{"compound": "HfTiVN3", "space_group": "P3m1", "system": "neutral Ti vacancy, 24-atom cell, from the pure elements", "method": "GGA-PBEsol", "defect formation energy [eV]": 3.20}
{"compound": "Si4CGe3", "space_group": "Amm2", "system": "neutral Si vacancy (next to 1 C), 32-atom cell, from the pure elements", "method": "r²SCAN", "remark": "doubtful: it includes the strain energy of another functional's geometry", "defect formation energy [eV]": 1.55}
{"compound": "nevskite (BiSe)", "space_group": "P-3m1", "system": "neutral Se-on-Bi antisite (site 3 of 3), 36-atom cell, Bi-rich", "method": "PBE+D3(BJ)", "remark": "doubtful", "defect formation energy [eV]": 2.40}
{"compound": "orthorhombic Zr3SiO8", "space_group": "Cmmm", "system": "V_Zr^{0} (site 1 of 2), 24 atoms per supercell, pure elements as reference", "method": "r²SCAN", "defect formation energy [eV]": 15.68}
{"compound": "rhombohedral GeTe", "system": "V_Te^{0}, 32-atom host supercell, Te-rich regime", "method": "optB88-vdW", "defect formation energy [eV]": 2.46}
{"compound": "orthorhombic RuIr3O8", "space_group": "Cmmm", "system": "Ru_Ir^{0} (site 1 of 2), 24 atoms per supercell, pure elements as reference", "method": "GGA-PBE", "defect formation energy [eV]": -0.81}
{"compound": "trigonal Mo4S2Se3Te3", "space_group": "P3m1", "system": "V_S^{0} (site 2 of 2), 36 atoms per supercell, pure elements as reference", "method": "rev-vdW-DF2", "defect formation energy [eV]": 3.57}
{"compound": "triclinic Bi3SbSTe5", "space_group": "P1", "system": "V_Bi^{0} (site 2 of 3), 30 atoms per supercell, pure elements as reference", "method": "r2SCAN+rVV10", "remark": "doubtful: it includes the strain energy of another functional's geometry", "defect formation energy [eV]": 1.75}
{"compound": "rhombohedral LaYAl2O6", "space_group": "R32", "system": "V_Al^{0}, 40 atoms per supercell, pure elements as reference", "method": "GGA-PBEsol", "defect formation energy [eV]": 12.28}
{"compound": "TiSi5C6", "space_group": "P3m1", "system": "neutral Si-on-C antisite (site 4 of 6), 48-atom cell, from the pure elements", "method": "GGA-PBEsol", "defect formation energy [eV]": 3.98}
{"compound": "monoclinic ordered Si0.5Ge0.5", "space_group": "Cm", "system": "V_Si^{0} (next to 2 Ge and 2 Si), 36-atom host supercell, Ge-rich regime", "method": "GGA-PBEsol", "defect formation energy [eV]": 2.92}
{"compound": "cubic CuIn2O4", "space_group": "Fd-3m", "system": "V_Cu^{0}, 28 atoms per supercell, pure elements as reference", "method": "GGA-PBE", "defect formation energy [eV]": 2.82}